formula & symmetry & theory & result \\
\hline
KAuPo & I-4m2 & HSE06 with spin-orbit coupling & band gap by HSE06 with spin-orbit coupling 0.00 eV; inversion energy by HSE06 (negative if inverted) -0.21 eV; topological band gap by HSE06 0.00 eV \\
KSnS & P-3m1 & HSE06 with spin-orbit coupling & band gap by HSE06 with spin-orbit coupling 0.31 eV \\
SrPb2As2 & R-3m & HSE06 with spin-orbit coupling & band gap by HSE06 with spin-orbit coupling 0.16 eV; inversion energy by HSE06 (negative if inverted) -0.23 eV; topological band gap by HSE06 0.16 eV \\
Li3LaBi2 & P-3m1 & HSE06 with spin-orbit coupling & band gap by HSE06 with spin-orbit coupling 0.00 eV; inversion energy by HSE06 (negative if inverted) 0.58 eV; topological band gap by HSE06 0.00 eV \\
Li2CaPb & Fm-3m & HSE06 with spin-orbit coupling & band gap by HSE06 with spin-orbit coupling 0.00 eV; inversion energy by HSE06 (negative if inverted) -0.28 eV; topological band gap by HSE06 0.00 eV \\
CaY2SnC & P4/mmm & HSE06 with spin-orbit coupling & band gap by HSE06 with spin-orbit coupling 0.00 eV; topological band gap by HSE06 0.00 eV \\
La2RhAs & R-3m & HSE06 with spin-orbit coupling & band gap by HSE06 with spin-orbit coupling 0.00 eV; inversion energy by HSE06 (negative if inverted) 0.33 eV \\
TlBiTe2 & R-3m & HSE06 with spin-orbit coupling & band gap by HSE06 with spin-orbit coupling 0.06 eV; inversion energy by HSE06 (negative if inverted) -0.29 eV; topological band gap by HSE06 0.06 eV \\